Simulation summary

Calculations on WMo3Te8 (space group Pmm2) with HSE06@PBE yield a calculated E_gap of 1.11 eV.

With GFN1-xTB (tight binding), we obtain for InGa₂Al₃P₆ (space group Cm) (+1.6% axial strain in the [001] direction) an E(ε) − E(0) of 1.184 meV atom⁻¹ and a uniaxial stress σ (positive in tension) of 1.077 GPa.

With DFT (PBE), we obtain for TiVO4 (space group Cmmm) a ρ_calc of 4.340 g cm⁻³, an average nearest-neighbor distance of 1.937 Å, a cell length a of 6.518 Å, a lattice constant b of 6.578 Å, a cell length c of 2.906 Å and a mean distance d_avg of the 6 nearest atoms from the Ti site of 1.971 Å.

Calculations on B₂NP (space group R3m) (+2% equibiaxial strain in (0001), other strain components zero) with DFT-LDA yield an average nearest-neighbor distance of 1.690 Å, a shortest bond length from P to its first coordination sphere of 1.860 Å and a maximum first-shell P–neighbour separation r_max of 1.953 Å.

Calculations on ordered Ga₀.₅Sc₀.₅N (space group P3m1) with DFT (PBEsol) yield a lowest zone-centre optic mode frequency (negative when imaginary) of 144.8 cm-1.

Calculations on PdCoNi₂ (space group F-43m) with DFT (PBEsol) yield an atomic volume of 11.8 Å3/atom.

With r2SCAN meta-GGA, we obtain for La2Zr2O7 (space group Fd-3m) a calculated minimum direct band gap of 4.453 eV.

With r2SCAN meta-GGA, we obtain for a two-dimensional crystal of PtSeTe (remark: doubtful) an electron affinity χ of 4.70 eV.

With DFT (PBEsol), we obtain for CsTlSnF₆ (space group P3m1) a formation enthalpy of -2.52 eV/atom.

Calculations on cubic germanium telluride with PBEsol0 (remark: doubtful) yield a calculated minimum direct band gap of 1.026 eV.

With DFT (PBE), we obtain for TaNbO5 (space group Pmm2) an electron effective mass of 0.72 m_e.

With DFT (PBEsol), we obtain for LaYAl2O6 (space group I-42m) (-3% biaxial strain in the (001) plane, other dimensions held) (remark: doubtful) a reciprocal of the direction-averaged inverse hole effective mass of 0.937 m_e.

With EAM (force field), we obtain for NiAl2 (space group P-3m1) (-2.4% uniaxial strain along [0001]) an atomic volume of 13.3 Å3/atom.

Calculations on gamma-silicon nitride (space group Fd-3m) with DFT (PBEsol) yield an energy per atom referenced to the I-43d structure of -5.77 meV atom⁻¹.

Calculations on lithium iridate (Li₂IrO₃) (space group C2/m) with DFT (PBE) yield a magnetic moment of 0.16 Bohr magnetons per atom.

With SevenNet-0 (machine-learned potential), we obtain for Sr2ZrMnO6 (space group P4/mmm) (remark: not the ground state) an elastic tensor component C44 of 64.60 GPa.

With DFT (PBEsol), we obtain for Zr₄GeO₁₀ (space group Immm) an atomic volume of 10.5 Å3/atom.

With DFT (PBEsol), we obtain for YSc₂N₃ (space group P-3m1) (-2% (10-10) biaxial strain) an atomic volume of 11.8 Å3/atom.

With PET-OMAD-S (machine-learned potential), we obtain for Ti₂TaNbN₄ (space group P2/m) (pressurized to 12 GPa) an atomic volume of 9.5 Å3/atom.

With DFT-LDA, we obtain for Ba₂ZrSnO₆ (space group P4/mmm) (+2.4% (001) biaxial strain) an E(ε) − E(0) of 16.40 meV atom⁻¹ and an average in-plane stress (tensile positive) of 7.675 GPa.

With DFT (PBE), we obtain for tetragonal SrHfO3 (space group I4/mcm) (+2.25% uniaxial strain along [100]) an E(ε) − E(0) of 4.375 meV atom⁻¹ and a uniaxial stress σ (positive in tension) of 4.671 GPa.

Calculations on Ge₃As₄ (space group P31c) with SevenNet-l3i5 (machine-learned potential) yield an elastic tensor component C44 of 9.08 GPa.

Calculations on TiMo₃N₄ (space group P2/m) with MACE-MPA-0 (machine-learned potential) (remark: without LO-TO splitting) yield a highest-frequency Γ mode without LO–TO splitting of 606 cm-1.

With BLYP, we obtain for ordered Mg₀.₂Zn₀.₈S (space group R3m) (pressurized to 8 GPa) an electron effective mass of 0.19 m_e.